DFT results

LiMn2O3 [C2/c], +3% biaxial strain in the (100) plane / r²SCAN+rVV10 (remark: not the ground state) / density of electronic states g(E) within roughly 0.4 eV on either side of the Fermi level 0.252 states/eV per atom / spin polarization near the Fermi level 99.30 % / largest local magnetic moment (spin contribution) 3.902 μ_B / E_strain 4.159 meV/atom / average in-plane stress (tensile positive) 1.065 GPa
PdNi9Al2 [P4/mmm], -1% biaxial strain in the (001) plane / WC / density of electronic states g(E) within roughly 0.4 eV on either side of the Fermi level 1.142 states/eV per atom / spin polarization near the Fermi level -32.77 % / largest local magnetic moment (spin contribution) 0.483 μ_B
TaWS2Se2 [P3m1], +1% biaxial strain in the (0001) plane, other dimensions held / DFT (r2SCAN) / density of electronic states g(E) within roughly 0.4 eV on either side of the Fermi level 0.321 states/eV per atom
Ba [Fm-3m] / LAK / density of electronic states g(E) within roughly 0.4 eV on either side of the Fermi level 1.560 states/eV per atom / structural energy difference ΔE relative to the bcc phase 25.46 meV/atom
Ge5S7Se3 [P3m1] / PBE+D3(BJ) / density of electronic states g(E) within roughly 0.4 eV on either side of the Fermi level 0.159 states/eV per atom
Ta5B6 [Cmmm] / DFT-PBE / density of electronic states g(E) within roughly 0.4 eV on either side of the Fermi level 0.253 states/eV per atom
Li2CoMn3O8 [R-3m], +2% uniaxial strain along [11-20] / DFT-PBE (remark: doubtful) / density of electronic states g(E) within roughly 0.4 eV on either side of the Fermi level 0.273 states/eV per atom / spin polarization near the Fermi level -92.75 %
monoclinic Nb6C5 [C2/m] / optB88-vdW / density of electronic states g(E) within roughly 0.4 eV on either side of the Fermi level 0.345 states/eV per atom
Nb4InC3 [P63/mmc], +0.8% uniaxial strain along [0001] / DFT-PBEsol / density of electronic states g(E) within roughly 0.4 eV on either side of the Fermi level 0.271 states/eV per atom / E_strain 0.839 meV/atom / uniaxial stress (+ tensile, − compressive) 2.491 GPa
Co4NiSi10 [R-3m], +1.6% biaxial strain in the (10-10) plane / DFT-PBEsol / density of electronic states g(E) within roughly 0.4 eV on either side of the Fermi level 0.279 states/eV per atom
Al4Zr2C5 [R-3m], +1.5% biaxial strain in the (0001) plane / DFT-PBEsol / density of electronic states g(E) within roughly 0.4 eV on either side of the Fermi level 0.175 states/eV per atom / E_strain 7.465 meV/atom / average in-plane stress (tensile positive) 6.611 GPa
Ti5NbC3N3 [Cm], -2.4% uniaxial strain along [100], other dimensions held / MS2 / density of electronic states g(E) within roughly 0.4 eV on either side of the Fermi level 0.315 states/eV per atom